DFT results

crystal & space group & case & theory & remark & result \\
\hline
Sr2IrIn2 & C2/m & - & r²SCAN+SOC & doubtful: it includes the strain energy of another functional's geometry & formation energy -0.48 eV/atom \\
MnNi$_3$S$_4$ & P$\bar{4}$3m & S-site As, 1 in 16 & MACE-MPA-0 (machine-learned potential) & - & substitution energy 0.74 eV \\